First-principles data

We ran r2SCAN+D3(BJ) on ILi in P-3m1 (+1% uniaxial strain along [1-100], other dimensions held) and found that its wavenumber of the lowest-lying optical phonon at the Brillouin zone centre (negative if imaginary) is 47.13 cm⁻¹.

We ran DD-r2SCANH on InN3W in R3c (on the lattice of YWN3) and found that its calculated minimum vertical band gap is 2.659 eV.

We ran optB88-vdW on As4B4GaSb in Imm2 (remark: doubtful: the gap is so narrow that the bands may be inverted) and found that its direction-averaged hole mass m_h (harmonic mean) is 0.224 m_0.

When AgGeLaSr in F-43m is calculated with r2SCAN-L (remark: doubtful), the DOS within ~0.2 eV of E_F is 0.362 states/eV per atom and the ⟨v_F⟩ is 3.323 10⁵ m/s.